crystal & space group & case & theory & remark & result \\
\hline
TaPt2Pd & Pmmn & (001) surface, 14.5 Å film & r²SCAN+SOC & - & density of states within about 0.2 eV of the Fermi level 0.444 states/eV per atom \\
Hf-Ag-Zn compound HfAgZn & #187 & (11-20) surface plane, t_film = 11.3 Å & DFT-HSE06 & - & density of states within about 0.2 eV of the Fermi level 0.652 states/eV per atom \\
TaPd & P4/nmm & (100) surface, 8.2 Å film & DFT-HSE06 & - & density of states within about 0.2 eV of the Fermi level 0.960 states/eV per atom \\
yttrium copper selenide (Y2CuSe) & #63 & (1 0 0) surface plane, t_film = 7.7 Å & DFT-HSE06 & - & density of states within about 0.2 eV of the Fermi level 0.638 states/eV per atom \\
Cr-Ru compound CrRu3 & #59 & (0 0 1) surface plane, t_film = 9.2 Å & r²SCAN+rVV10 & - & density of states within about 0.2 eV of the Fermi level 0.930 states/eV per atom \\
Mo-Pd compound MoPd2 & #166 & - & BLYP & - & density of states within about 0.2 eV of the Fermi level 1.025 states/eV per atom; mean Fermi velocity 4.196 10⁵ m/s \\
Zr-Pd compound Zr3Pd5 & #123 & (1 1 0) surface plane, t_film = 4.9 Å & DFT-r2SCAN & - & density of states within about 0.2 eV of the Fermi level 0.779 states/eV per atom \\
Sc-Ir-Ni compound Sc4IrNi2 & #166 & - & DFT (LDA) & - & density of states within about 0.2 eV of the Fermi level 0.531 states/eV per atom \\
Co-Ni-Ga compound Co5NiGa6 & - & film, in (010) orientation,, parent-cubic {110} orientation, thickness of about 12 Å, with replacement of the outermost cobalt by ruthenium & DFT-HSE06 & - & density of states within about 0.2 eV of the Fermi level 0.274 states/eV per atom \\
Zr5RuFe4 & P4/mmm & (101) surface, 9.3 Å film & DFT-PBEsol & - & density of states within about 0.2 eV of the Fermi level 0.961 states/eV per atom; spin polarisation near the Fermi level -3.37 %; largest spin moment on one atom 2.518 μB \\
Nb-W-Mo compound Nb3WMo2 & #74 & (0 0 1) surface plane, t_film = 13.6 Å & r²SCAN+SOC & - & density of states within about 0.2 eV of the Fermi level 0.822 states/eV per atom \\
Ti-Rh-Pt compound Ti5Rh4Pt & #123 & - & DFT-HSE06 & - & density of states within about 0.2 eV of the Fermi level 0.688 states/eV per atom \\
Ni-Au-Sn compound Ni3AuSn6 & #166 & (11-20) surface plane, t_film = 8.5 Å & DFT-HSE06 & - & density of states within about 0.2 eV of the Fermi level 0.324 states/eV per atom \\
niobium boride (Nb3B4) & #71 & (0 1 0) surface plane, t_film = 8.2 Å & BEEF-vdW & - & density of states within about 0.2 eV of the Fermi level 0.541 states/eV per atom \\
La2Pd6Al & R-3m & (0001) surface, 11.6 Å film & vdW-DF-C09 & - & density of states within about 0.2 eV of the Fermi level 0.339 states/eV per atom \\
V-Mn-Fe-Co compound VMnFeCo & #216 & (1 1 0) surface plane, t_film = 4.0 Å & AM05 & doubtful & density of states within about 0.2 eV of the Fermi level 1.099 states/eV per atom; spin polarisation near the Fermi level -47.21 %; largest spin moment on one atom 3.116 μB \\
PdAu4Ag3 & - & (100) film, about 10 Å thick ({110} on the underlying tetragonal axes), with Cu for the outermost Ag & optPBE-vdW & - & density of states within about 0.2 eV of the Fermi level 0.280 states/eV per atom \\
scandium iron silicide (Sc2FeSi2) & #12 & - & DFT-PBEsol & - & density of states within about 0.2 eV of the Fermi level 0.670 states/eV per atom \\
tantalum tungsten titanium carbide (Ta2WTiC4) & #119 & (1 0 0) surface plane, t_film = 8.8 Å & r²SCAN+SOC & doubtful & density of states within about 0.2 eV of the Fermi level 0.373 states/eV per atom \\
Ir-Rh compound Ir3Rh & - & film, in (0001) orientation,, thickness ≈ 11 Å, Cu substituted for the outermost Ir & DFT-PBEsol & - & density of states within about 0.2 eV of the Fermi level 1.148 states/eV per atom \\
Rh-Pt-Ni-Al compound RhPt2Ni2Al5 & #123 & - & HSEsol+SOC & - & density of states within about 0.2 eV of the Fermi level 0.287 states/eV per atom \\
Sc3Se2S2 & #12 & (0 0 1) surface plane, t_film = 6.4 Å & DFT-r2SCAN & - & density of states within about 0.2 eV of the Fermi level 0.403 states/eV per atom \\
W-Fe-Ni compound WFe2Ni & #119 & (1 0 0) surface plane, t_film = 7.2 Å & DFT-PBEsol & - & density of states within about 0.2 eV of the Fermi level 1.183 states/eV per atom; spin polarisation near the Fermi level -22.63 %; largest spin moment on one atom 2.624 μB \\
In3AgAu2YCa2 & #38 & (0 1 0) surface plane, t_film = 13.5 Å & DFT-r2SCAN & doubtful & density of states within about 0.2 eV of the Fermi level 0.602 states/eV per atom \\
Sc-Ni-Ag compound Sc5NiAg4 & #123 & - & DFT-r2SCAN & - & density of states within about 0.2 eV of the Fermi level 0.747 states/eV per atom \\
Au-Ag compound AuAg & #74 & (0 0 1) surface plane, t_film = 14.2 Å & DFT-PBEsol & - & density of states within about 0.2 eV of the Fermi level 0.280 states/eV per atom \\
LaCu2GaGe & P4/nmm & - & DFT (LDA) & - & density of states within about 0.2 eV of the Fermi level 0.434 states/eV per atom \\
titanium tantalum carbide (TiTaC2) & #164 & (10-10) surface plane, t_film = 6.3 Å & DFT-r2SCAN & - & density of states within about 0.2 eV of the Fermi level 0.312 states/eV per atom \\
Sc-Ti-Ir compound ScTiIr & #189 & (10-10) surface plane, t_film = 9.4 Å & DFT-r2SCAN & - & density of states within about 0.2 eV of the Fermi level 1.117 states/eV per atom \\
V-Zn-Ga compound VZnGa2 & - & film, in (100) orientation,, thickness ≈ 9 Å, Nb substituted for the outermost V & DFT-HSE06 & - & density of states within about 0.2 eV of the Fermi level 0.379 states/eV per atom; spin polarisation near the Fermi level -30.45 %; largest spin moment on one atom 1.889 μB \\
YLaSeS & #160 & (11-20) surface plane, t_film = 16.1 Å & DFT-r2SCAN & - & density of states within about 0.2 eV of the Fermi level 0.580 states/eV per atom \\
Ti-Nb-Al compound TiNbAl6 & #12 & (0 1 0) surface plane, t_film = 7.6 Å & DFT-PBEsol & - & density of states within about 0.2 eV of the Fermi level 0.630 states/eV per atom \\